DFT results

Compound; Symmetry; Case; Method; Conduction band minimum below the vacuum level [eV]
trigonal CdZnSeS(10-12) slab; P3m1; top layer half a layer of Cd, then Se, from the bulk band edges; DFT-HSE06; 4.04